First-principles data

When the (101̄0) 180° domain wall in wurtzite AlN (IDB* boundary on {10-10}, -4% equibiaxial strain ⊥ c) is calculated with LDA on r2SCAN+rVV10 geometries (remark: not checked against measurements), the domain wall energy density is 317.4 mJ/m² and the Ea for one-step motion of the whole domain wall, per unit area is 811.6 mJ/m².
We ran LDA on perovskite SrTiO₃:Hf (1 Hf_Ti per 4 f.u.) (epitaxial (001) film, -1% in-plane biaxial strain, P1 symmetry, axes apc ≤ bpc) (remark: the same calculation in PBEsol on the r2SCAN+rVV10 structure missed its lab check; functionals give different space groups; for one orientation of the dopants) and found that its ε∞,aa is 5.72, its bb component of the electronic dielectric tensor is 5.72 and its high-frequency dielectric constant along c is 5.57.
We ran ωB97X-D3(BJ) on gaseous HCOF (name: formyl fluoride) and found that its ZPE is 0.572 eV.
When P on Si's site next to interstitial O in beta-Si3N4 [P63/m] (charge 0, spin 1/2, about Cs symmetry, nucleus: Si with 4 N at 1.73 to 1.74 Å, 3.35 Å from the atom with the most spin, mean of 2 alike) is calculated with DD-PBE0 on HSE06 geometries (remark: the isotropic part lacks core polarization), the isotropic hyperfine interaction with the ²⁹Si nucleus is 2.44 MHz and the ²⁹Si dipolar hyperfine coupling T (A∥ = a_iso + 2T) is -0.60 MHz.
When a C atom (bonded to 3 H and N; one of 2 alike) of intact adsorbed SiMe3(NMe2) on pristine GaAs(110) (coverage = 0.74/nm2) is calculated with PBEsol ΔSCF on r2SCAN+rVV10 geometries (remark: its lab check passed, but had no case like this), the C 1s XPS binding energy referred to the vacuum level of the surface before adsorption and calibrated to a single measured peak is 290.53 eV.
We ran DD-PBE0 on Cl_O in amorphous Ga-Zn oxide (Ga:Zn = 1:5) (averaged over sites, Fermi level at EC, chemical potentials from ½Cl₂ and ½O₂) (remark: a learned potential made the glass; not checked against measurements) and found that its formation energy at charge +1 is 2.46 eV.
We ran PBE0-D4//rev-vdW-DF2 on crystalline GeBr₄ (molecular solid, P21/c, 4 f.u. per primitive cell) (remark: the same calculation in rev-vdW-DF2 missed its lab check on differences between like compounds; melting and decomposition are ignored) and found that its log10(p_vap/Pa) at -50 °C is -2.2, its log10(p_vap/Pa) at 0 °C is 0.6, its log10(p_vap/Pa) at 25 °C is 1.7, its log10(p_vap/Pa) at 50 °C is 2.6 and its equilibrium sublimation temperature at p = 1 Torr is 310 K.
We ran LC-ωPBE-D3(BJ)/SMD//B3LYP-D4 on the Si–Si oxidation reaction between the HO₂⁻ anion and the Si(OH)₃–SiH₂OH molecular cluster model of silicon in water (3 extra explicit H2O, [etchant] = 1 M, multistep oxidation, not the lowest path found) (remark: this method missed its lab check) and found that its Gibbs free energy of activation ΔG‡ at 25 °C for the greatest climb from the reactants or any previously reached minimum is 47.3 kJ/mol.
When a C atom (bonded to F, and to 2 Ru of the surface) of intact adsorbed CF on pristine RuAl(110) (coverage = 1.00/nm2) is calculated with r2SCAN ΔSCF on r2SCAN+rVV10 geometries (remark: not checked against measurements; at best metastable, as a reacted form is lower), the C 1s BE shift from C with 4 bonded H neighbors in CH₄ vapor (WF of the adsorbate-free surface added) is -0.60 eV, the C 1s binding-energy shift excluding final-state relaxation, with the pre-adsorption surface work function added (reference: C bonded to 4 H in gas-phase CH₄) is 4.40 eV and the screening contribution to the C 1s binding energy shift with respect to C bound to 4 H in gaseous CH₄, with the work function of the adsorbate-free surface added is -5.00 eV.
When one adsorbed Cu atom at a B-type step (triangular microfacet) of Cu(111) with an alternating Cu–Ti step edge is calculated with RPBE (remark: the same calculation in r2SCAN+rVV10 missed its lab check on metal adatoms; the slab's magnetism may be an artefact; the added element's arrangement is assumed), the step-foot adsorption energy, E_ads = E(slab+atom) − E(slab) − E(atom) is -2.930 eV.
When an O atom (neighbours Ga at 1.93 Å (which has 5 O), In at 2.09 Å (5 O), In at 2.11 Å (6 O), In at 2.16 Å (6 O); 3.86 Å from the defect) at interstitial H (charge -1; as H on metal; nearest metals In at 1.9 Å, Zn at 1.9 Å, In at 2.3 Å, Ga at 3.1 Å and In at 3.3 Å) in amorphous InGaZnO₄ with a low mass density of 4.75 g cm⁻³ is calculated with r2SCAN (remark: such values missed their lab check; a learned potential made the glass; usually not the lowest form at this charge; includes a lasting rearrangement of the glass), the ¹⁷O C_Q is -1.84 MHz and the η (EFG) is 0.61.
When the fcc Rh Σ3(111)[11̄0] symmetric tilt GB (coherent twin) with B solute (interstitial occupancy, solute areal density of 3.2×10¹⁴ cm⁻²) is calculated with PBEsol + Landauer transport (remark: the same calculation in r2SCAN missed its lab check on pure metals' clean boundaries; the solute hardly binds there; the solute's site lies off the boundary plane; may not be converged), the ΔγGB (specific resistance change from the clean GB) is 0.072 fΩ m², the specific resistance (resistance × area) is 0.150 fΩ m², the electron reflection coefficient R (mean) is 24.8 % and the Landauer conductance per unit area is 1.656 ×10¹⁵ S/m².